Simulation summary

Formula & Symmetry & Method & Average Ni-site bond length (4 nearest neighbors) [Å] \\
\hline
NiZnO2 & Cm & DFT-PBEsol & 1.934 \\